Computed values

Task: estimate the r2SCAN on HSE06 geometries result for a nearest-neighbor O$_\text{i}$–O$_\text{i}$ pair in 4H-CSi (No. 186) (4H polytype, charge -1, spin 1/2, about C1 symmetry, nucleus: C with 4 Si at 1.84 to 2.00 Å and 1 O at 2.10 Å, with the most spin) (remark: this charge is never the stable one; in a test radical the isotropic part was over 25% off the all-electron value).
Answer: ¹³C Fermi contact term a 103 MHz and dipolar ¹³C hyperfine coupling constant T (A∥ = a$_{iso}$ + 2T) 37.8 MHz